Al2 S2 Te1 (space group C2/m, monoclinic) | rev-vdW-DF2 | volume per atom 23.4 Å3/atom
Ag2 Pt5 Rh2 (space group Imm2, orthorhombic) | DFT-r2SCAN | theoretical density 16.83 g cm⁻³ | mean nearest-neighbour (NN) spacing 2.725 angstrom | unit-cell edge length a 3.963 angstrom | b lattice parameter 8.300 angstrom | unit-cell parameter c 8.381 angstrom | mean separation ⟨d⟩ between rhodium and its 12 closest neighbors 2.777 angstrom
Ga1 Mg14 Sn1 (space group P6̄m2, hexagonal), neutral nitrogen at an interstitial site (Nᵢ), 32-atom cell, from the pure elements | r²SCAN+SOC (remark: doubtful: it includes the strain energy of another functional's geometry) | formation energy E_f -1.67 eV
Bi6 S2 Se4 Te3 (space group P1̄, triclinic) | B3LYP | calculated band-gap energy 1.88 eV
C1 Fe2 Ge2 Sc1 Y1 (space group Cm, monoclinic) | DFT-PBEsol | Debye temperature from elastic constants 452.9 K
Ba2 Pd1 Sr3 (space group Immm, orthorhombic) | HSE12 | average DOS within approximately ±0.2 eV of the Fermi level 0.695 states/eV per atom
Cu2 Hg1 Pb1 Se4 (space group Amm2, orthorhombic) | DFT-PBEsol | volume per atom 25.1 Å3/atom
D019 Fe₃Ga | GAM | average DOS within approximately ±0.2 eV of the Fermi level 0.708 states/eV per atom | spin polarization around the Fermi energy -45.71 % | largest single-site spin moment (m_max) 2.460 μB; vs experiment: Fe3Ga (Fm-3m): ordered moment = 1.5 μB (for Fe, 298 K, site A)
Hf1 Mo1 Si2 Zr1 (space group Cmmm, orthorhombic) | DFT-r2SCAN | volume per atom 16.9 Å3/atom
Ta5Nb6Pd (space group Immm), neutral Ta vacancy (site 2 of 3), 24-atom cell | r²SCAN+D3(BJ) | average DOS within approximately ±0.4 eV of the Fermi level 0.986 states/eV per atom
Be2 Cd2 S7 Zn3 (space group Cm, monoclinic), indium-on-cadmium substitution (In_Cd) (site 2 of 2), 1 in 6 | r²SCAN+rVV10 | net spin magnetisation per cell 0.999 μB | largest single-site spin moment (m_max) 0.241 μB
ordered Hf₀.₅Zr₀.₅V₂ (space group F4̄3m, cubic) | DFT (LDA) | average DOS within approximately ±0.4 eV of the Fermi level 1.957 states/eV per atom